DFT results

Within transition-state theory on HSE06-D3(BJ)//r2SCAN+rVV10 with a ωB97M-V cluster correction, the reaction Y-O-H* + InMe3 → Y-O-InMe2* + CH4 (next cycle's ligand exchange; following O-H* + YCp3 → O-Y(C5H5)2* + CpH and then O-Y(C5H5)2* + H2O → O-Y(C5H5)(OH)* + CpH and then O-Y(C5H5)(OH)* + H2O → O-Y(OH)2* + CpH; the grafted Y is bonded to three O and one OH of the surface) on α-cristobalite SiO2(101) slab with 4.9 single Si–OH groups per square nanometer of surface (cell area 1.63 nm²) (remark: r2SCAN+rVV10 missed its lab check on barriers; a surface group had already gained or lost an atom, unlike in the equation; the reference surface relaxed to a lower form; the starting fragment isn't quite the equation's) is found to have a log_10 r for barrier crossing from the gas phase (r in s⁻¹ per unoccupied site, p = 1 Torr, T = 200 °C) of -1.9, a log_10 r for barrier crossing from the gas phase (r in s⁻¹ per unoccupied site, p = 1 Torr, T = 300 °C) of -1.6, a log_10 r for barrier crossing from the gas phase (r in s⁻¹ per unoccupied site, p = 1 Torr, T = 400 °C) of -1.4, a lg(k/s⁻¹) for passage over the barrier from the adsorbed state at 100 °C of -5.3, a lg(k/s⁻¹) for passage over the barrier from the adsorbed state at 200 °C of -1.4 and a lg(k/s⁻¹) for passage over the barrier from the adsorbed state at 300 °C of 1.1.